r2SCAN shifted to the HSE06 gap gives Tl2RuW3O12 (C2/m) a zero-frequency electronic refractive index of 2.47, a high-frequency relative permittivity of 6.08, a n(589 nm) of 2.60, a Δn(λ → ∞) of 0.245, a double refraction for 589 nm light of 0.332 and an absorption threshold for vertical transitions at α = 1 μm⁻¹ of 1.62 eV.